Task: estimate the HSE06 on r2SCAN+rVV10 geometries result for an Al_Hf–V_O pair at the 180° domain wall lying in the (100) plane of the polar o-phase (Pca2₁) of Hf$_{0.5}$Zr$_{0.5}$O$_{2}$ (tetragonal pattern inverted, polar layers in registry, alternating-layer cation order along c, q = +1, defect sites (0, 0, 0) and (0.25, -0.25, 0.25) in the nonpolar reference cell, 3-coordinate O site, 1 complex per 51 Å² of DW) (remark: not checked against measurements; the defect changes its form as the wall passes; a layer can be half reversed, so the wall's places are only nominal; the wall doesn't stay at some places; the wall slides freely from some places; uncorrected for its images' field, which can attract the wall).
Answer: defect binding energy at the domain wall, where positive values favor binding 1.160 eV

Q: What does PBEsol on r2SCAN+rVV10 geometries give for an Y_Al–O_N complex at the 180° domain wall lying in the (10$\bar{1}$0) plane of wurtzite AlN (zigzag-type inversion domain wall (IDB*), charge +1, defect occupying (0.333, 0.667, 0) and (-0.333, 0.333, 0) of the non-polar reference cell, one per 93 Å² of wall) (remark: not checked against measurements; uncorrected for its images' field, which can attract the wall)?
A: The defect binding energy at the domain wall, where positive values favor binding is 0.209 eV and the defect energy offset between the two domains, magnitude is 0.000 eV.

Task: estimate the PBEsol on r2SCAN+rVV10 geometries result for W dopant on the Hf site at the 180° (010) domain wall in orthorhombic Pca2_1 Hf$_{0.5}$Zr$_{0.5}$O$_{2}$ (Pbca-like DW, reversed tetragonal mode, in-register polar layers, c-layered cations, q = +2, defect at nonpolar parent position (0, 0, 0), A$_{DW}$ = 53 Å² per defect) (remark: not checked against measurements; uncorrected for its images' field, which can attract the wall).
Answer: defect binding energy at the domain wall, where positive values favor binding -0.010 eV and defect energy offset between the two domains, magnitude 0.000 eV

Task: estimate the r2SCAN on r2SCAN+rVV10 geometries result for wz-AlN with V_N at the 180° DW on (21$\bar{3}$0) (wall: IDB*, kink spacing: 2½ cells, step: motion of these kinks, biaxial strain normal to polar axis: -2%, defect charge: +1, wall area per defect: 81 Å²) (remark: not checked against measurements; uncorrected for its images' field, which can attract the wall).
Answer: defect binding energy at the domain wall, where positive values favor binding 0.274 eV and defect energy offset between the two domains, magnitude 0.000 eV